Simulation summary

We ran LAK on Ta2CrRu (Fm-3m) and found that its mean atomic volume is 16 Å³/atom.

When ordered Sn0.5Ge0.5O (P4/nmm, tetragonal) (+2% [100] uniaxial strain, lateral dimensions fixed) is calculated with rev-vdW-DF2, the energy relative to the unstrained structure is 1.993 meV/atom and the uniaxial stress (tension positive) is 1.840 GPa.